Calculated properties

r2SCAN predicts that a Σ3 (111) twin boundary in molybdenum with oxygen replacing the host atom at the spacious site has a grain boundary expansion of 0.454 Å and a RA product of 0.912 fΩ m².